DFT results

Compound  Space group  Theory  Result
CaLaC4  C2/m  r2SCAN meta-GGA  states at the Fermi level per eV per atom of its element (Ca 3d) 0.11; states at the Fermi level per eV per atom of its element (La 5d) 0.43; states at the Fermi level per eV per atom of its element (La 4f) 0.067; states at the Fermi level per eV per atom of its element (C 2p) 0.11
VSc2K3Se6  C2/m  r2SCAN+rVV10  band centre from the valence band top (filled shells, Se 4p) -2.14 eV